Computed values

r2SCAN+rVV10 run on a single Ir adatom at a B step (with a triangular microfacet) of Cu(111) (remark: this method missed its lab check on metal adatoms; the adatom is metastable, as it's lower once it enters or rearranges the surface) finished: adsorption energy at the step's foot, from the free atom (negative if bound) = -5.578 eV